Calculated properties

* Ba3Sc(CO3)F7 (Cmcm, orthorhombic): r²SCAN+U ΔSCF, scaled to measurement est. first 4f-to-5d transition energy of Ce(III) in absorption 4.35 eV
* SrCaAg2(001) (Pmma, orthorhombic): RPBE RPBE adsorption energy of H -0.16 eV, adsorption energy of CO calculated with the RPBE functional -0.42 eV, difference in adsorption energy (H minus CO) calculated with the RPBE functional 0.26 eV
* InHf3N2 (P63/mmc, hexagonal): r²SCAN+rVV10 formation energy per atom -1.44 eV per atom
* Ti2WPd (Fm-3m, cubic): r2SCAN meta-GGA ρ 10.35 g/cm³, energy relative to competing phases 80 meV atom⁻¹, cohesive energy 5.63 eV per atom, Fermi-level density of states 0.36 per eV per atom